Calculations on a neutral vanadium-on-Hf antisite defect in HfZrVS6 (R3, no. 146) (vs. pure elements, 36 atoms/cell) with r2SCAN+D3(BJ)-ATM yield a formation energy of 2.44 eV.
Calculations on a neutral Tl vacancy in TlAsTe2 (R3m, no. 160) (vs. pure elements, 28 atoms/cell) with r2SCAN+SOC (remark: doubtful: it includes the strain energy of another functional's geometry) yield a formation energy of 0.70 eV.
Calculations on a neutral Hf vacancy (site 3 of 5) in ordered Hf2.5Zr0.5N2O3 (Cm, no. 8) (vs. pure elements, 32 atoms/cell) with AM05 (remark: doubtful: it includes the strain energy of another functional's geometry) yield a formation energy of 13.51 eV.
Calculations on a neutral Ge vacancy (site 1 of 6) in SnGe6 (R-3m, no. 166) (supercell of 42 atoms, under germanium-rich conditions) with MACE-MPA-0 (machine-learned potential) yield a formation energy of 0.59 eV.